According to rev-vdW-DF2, the reaction Mo(CH2CHCH2)Cp(CO)2* → MoCp(CO)2* + CH2CHCH2* on Mo(321) precovered with 10.8 H per nm² (1.67 nm² cell) has a Mo-C bond length in the transition state (breaking bond) of 3.39 angstrom, an absolute value of the transition-state imaginary frequency, frozen slab of 37 1/cm, a transition-state net Bader charge of the adsorbate of -2.09 e and a ZPE(TS) − ZPE(reactant state) of 0.11 eV.